First-principles data

## tetragonal AlCu4Ni in P4/mmm, no. 123
HSE06 results
calculated electronic band gap: 0.00 eV

## tetragonal ordered GeS0.5Se0.5 in I41/amd, no. 141
PBEsol results
lowest optical phonon frequency at Γ (imaginary shown as negative): -99.13 cm-1

## Ga3P2As in Imm2
GFN1-xTB (tight binding) results
average volume per atom: 22.9 Å³ per atom

## rhombohedral La2O6PdZn in R-3, no. 148
DD-r2SCANH results
calculated direct gap E_g,dir: 3.284 eV

## NbN in P-62m
OFR2 results
N(E) within ~0.4 eV of E_F: 0.167 states/eV per atom

## B2 CoTi, biaxial ε_∥ = +1%, (110) plane
HSE06 results
remark: doubtful
N(E) within ~0.2 eV of E_F: 0.305 states/eV per atom
spin polarization P close to the Fermi level: 61.19 %
largest on-site spin moment: 1.700 μB

## Al2In2AsBi3 in Pmm2
LDA results
formation energy per atom: -0.06 eV per atom

## MnPdNi4 in F-43m
WC results
magnetic moment per atom: 0.88 Bohr magnetons per atom

## tetragonal AuY3Zn2 in P4/mmm, no. 123
PBEsol results
average volume per atom: 21.9 Å³ per atom

## rhombohedral BiCuSeTe in R-3m, no. 166
r²SCAN results
average volume per atom: 27.6 Å³ per atom

## tetragonal Ag2MgSe4Sn in I-42m, no. 121
HSE06 results
calculated direct gap E_g,dir: 1.056 eV

## AuCu2VSe4 in P-42m
HISS+SOC results
average volume per atom: 24.1 Å³ per atom

## HfZr2MoN4 in P2/m
PET-OMat-S (machine-learned potential) results
lowest optical phonon frequency at Γ (imaginary shown as negative): -109.0 cm-1

## Ca2ScIO6 in R3
PBEsol results
average volume per atom: 13.1 Å³ per atom

## Li2InGaS4 in I-4
optB88-vdW results
remark: doubtful: it includes the strain energy of another functional's geometry
formation energy per atom: -1.14 eV per atom

## rhombohedral Al4BP5 in R3m, no. 160
PET-OMAD-S (machine-learned potential) results
elastic stiffness c44: 41.62 GPa
Voigt-Reuss-Hill Poisson ratio ν_VRH: 0.281
theoretical Vickers hardness (H_v, empirical model): 6.985 GPa
longitudinal sound speed in the polycrystalline material: 7.897 km s⁻¹
polycrystalline shear wave velocity: 4.359 km s⁻¹
Debye temperature Θ_D from the average sound velocity: 545.2 K